Q: What does r²SCAN+rVV10 give for an aluminum dopant on a germanium site (site 4 of 4) in GaMn6ZrGe5 [P-6m2, no. 187] (1 out of 15)?
A: The substitution energy is 0.16 eV.